Computed values

r2SCAN+SOC gives Ag3CuS2 in R-3m a valence spin splitting of 0.00 meV, a valence spin splitting coefficient α of 0.00 eV Å, a conduction spin splitting of 0.00 meV and a conduction spin splitting coefficient α of 0.00 eV Å.

r2SCAN+SOC gives LiLaZn2H8 in P-3 a valence spin splitting of 0.00 meV, a valence spin splitting coefficient α of 0.00 eV Å, a conduction spin splitting of 0.00 meV and a conduction spin splitting coefficient α of 0.00 eV Å.

r2SCAN+SOC gives ScCl5 in P2/m a valence spin splitting of 0.00 meV, a valence spin splitting coefficient α of 0.00 eV Å, a conduction spin splitting of 0.00 meV and a conduction spin splitting coefficient α of 0.00 eV Å.

r2SCAN+SOC gives KNi2S3 in R-3m a valence spin splitting of 0.00 meV, a valence spin splitting coefficient α of 0.00 eV Å, a conduction spin splitting of 0.00 meV and a conduction spin splitting coefficient α of 0.00 eV Å.

r2SCAN+SOC gives Cs2LiRhCl6 in P-3m1 a valence spin splitting of 0.00 meV, a valence spin splitting coefficient α of 0.00 eV Å, a conduction spin splitting of 0.00 meV and a conduction spin splitting coefficient α of 0.00 eV Å.

r2SCAN+SOC predicts that KTl2Rh3F12 in R-3m has a valence spin splitting of 0.00 meV, a valence spin splitting coefficient α of 0.00 eV Å, a conduction spin splitting of 0.00 meV and a conduction spin splitting coefficient α of 0.00 eV Å.

r2SCAN+SOC gives Sc2Cl3 in C2/m a valence spin splitting of 0.00 meV, a valence spin splitting coefficient α of 0.00 eV Å, a conduction spin splitting of 0.00 meV and a conduction spin splitting coefficient α of 0.00 eV Å.

r2SCAN+SOC gives BaB2C2 in I4/mcm a valence spin splitting of 0.00 meV, a valence spin splitting coefficient α of 0.00 eV Å, a conduction spin splitting of 0.00 meV and a conduction spin splitting coefficient α of 0.00 eV Å.

r2SCAN+SOC predicts that C9H18N2O4 in P2_1 has a valence spin splitting of 0.00 meV and a conduction spin splitting of 0.00 meV.

r2SCAN+SOC gives BaPd2SnS4 in C2 a valence spin splitting of 18 meV, a valence spin splitting coefficient α of 0.21 eV Å and a conduction spin splitting of 47 meV.

r2SCAN+SOC gives La5O4(SeO3)2Br3 in C2/m a valence spin splitting of 0.00 meV, a valence spin splitting coefficient α of 0.00 eV Å, a conduction spin splitting of 0.00 meV and a conduction spin splitting coefficient α of 0.00 eV Å.

r2SCAN+SOC predicts that Ca4SnTe5 in I4/mmm has a valence spin splitting of 0.00 meV, a valence spin splitting coefficient α of 0.00 eV Å, a conduction spin splitting of 0.00 meV and a conduction spin splitting coefficient α of 0.00 eV Å.

r2SCAN+SOC predicts that CaYIO6 in P-31c has a valence spin splitting of 0.00 meV, a valence spin splitting coefficient α of 0.00 eV Å, a conduction spin splitting of 0.00 meV and a conduction spin splitting coefficient α of 0.00 eV Å.

r2SCAN+SOC predicts that C16H12I2 in R-3m has a valence spin splitting of 0.00 meV, a valence spin splitting coefficient α of 0.00 eV Å, a conduction spin splitting of 0.00 meV and a conduction spin splitting coefficient α of 0.00 eV Å.

r2SCAN+SOC predicts that C14H10ClN3Pt in C2/c has a valence spin splitting of 0.00 meV, a valence spin splitting coefficient α of 0.00 eV Å, a conduction spin splitting of 0.00 meV and a conduction spin splitting coefficient α of 0.00 eV Å.

r2SCAN+SOC gives C3H4BrN3O3Pb in Pna2_1 a valence spin splitting of 0.00 meV and a conduction spin splitting of 0.00 meV.

r2SCAN+SOC gives Li2TaNbRu2Si2 in P-4m2 a valence spin splitting of 0.00 meV and a conduction spin splitting of 0.00 meV.

r2SCAN+SOC predicts that Y(HSO4)3·H2O in P-1 has a valence spin splitting of 0.00 meV, a valence spin splitting coefficient α of 0.00 eV Å, a conduction spin splitting of 0.00 meV and a conduction spin splitting coefficient α of 0.00 eV Å.

r2SCAN+SOC gives YAgTe2 in P-42_1m a valence spin splitting of 1 meV, a valence spin splitting coefficient α of 0.11 eV Å and a conduction spin splitting of 0.00 meV.

r2SCAN+SOC gives Na5ReO6 in C2/m a valence spin splitting of 0.00 meV, a valence spin splitting coefficient α of 0.00 eV Å, a conduction spin splitting of 0.00 meV and a conduction spin splitting coefficient α of 0.00 eV Å.

r2SCAN+SOC predicts that K2LiBS3 in C2 has a valence spin splitting of 0.00 meV and a conduction spin splitting of 0.00 meV.

r2SCAN+SOC gives Li2CdSiO4 in Pnma a valence spin splitting of 0.00 meV, a valence spin splitting coefficient α of 0.00 eV Å, a conduction spin splitting of 0.00 meV and a conduction spin splitting coefficient α of 0.00 eV Å.

r2SCAN+SOC predicts that KBePO4 in Pna2_1 has a valence spin splitting of 0.00 meV and a conduction spin splitting of 0.00 meV.

r2SCAN+SOC predicts that SiH2Cl2 in Fdd2 has a valence spin splitting of 0.00 meV and a conduction spin splitting of 0.00 meV.

r2SCAN+SOC predicts that Cs2Na2B10O17 in C2/c has a valence spin splitting of 0.00 meV, a valence spin splitting coefficient α of 0.00 eV Å, a conduction spin splitting of 0.00 meV and a conduction spin splitting coefficient α of 0.00 eV Å.

r2SCAN+SOC gives RbAgSeO4 in P6_3 a valence spin splitting of 3 meV and a conduction spin splitting of 0.00 meV.

r2SCAN+SOC gives 3R-MoTe2 in R3m a valence spin splitting of 0.00 meV and a conduction spin splitting of 21 meV.

r2SCAN+SOC predicts that RbNa2AsS4 in I-42m has a valence spin splitting of 2 meV, a valence spin splitting coefficient α of 0.06 eV Å and a conduction spin splitting of 0.00 meV.

r2SCAN+SOC gives AuSCl5 in P2_1/c a valence spin splitting of 0.00 meV, a valence spin splitting coefficient α of 0.00 eV Å, a conduction spin splitting of 0.00 meV and a conduction spin splitting coefficient α of 0.00 eV Å.

r2SCAN+SOC gives Ba3Al2As4 in Pnma a valence spin splitting of 0.00 meV, a valence spin splitting coefficient α of 0.00 eV Å, a conduction spin splitting of 0.00 meV and a conduction spin splitting coefficient α of 0.00 eV Å.

r2SCAN+SOC gives Ca8Bi4H2O in I4/mmm a valence spin splitting of 0.00 meV, a valence spin splitting coefficient α of 0.00 eV Å, a conduction spin splitting of 0.00 meV and a conduction spin splitting coefficient α of 0.00 eV Å.

r2SCAN+SOC predicts that Ta2W2O11 in R-3m has a valence spin splitting of 0.00 meV, a valence spin splitting coefficient α of 0.00 eV Å, a conduction spin splitting of 0.00 meV and a conduction spin splitting coefficient α of 0.00 eV Å.